First-principles data

With optB88-vdW//rev-vdW-DF2, we obtain for SiH3SiH2 adsorbed on Si-terminated IrSi(011) (axes b < a < c) precovered with 2.5 CH2CHCH2 per nm² (1.57 nm² cell) (remark: the same calculation in rev-vdW-DF2 missed its lab check on clean surfaces) a ΔE_form (ref. SiH4(g) and H2(g)) of -1.52 eV.